Formula & Space group & Theory & Result \\
\hline
monoclinic CaZrGeO5 & C2/c, No. 15 & r²SCAN+SOC & computed E_g (direct) 4.535 eV \\
tetragonal IrPt3 & P4/mmm, No. 123 & DFT-r2SCAN & c-axis resistivity–mean free path product 6.108 10⁻¹⁶ Ω m² \\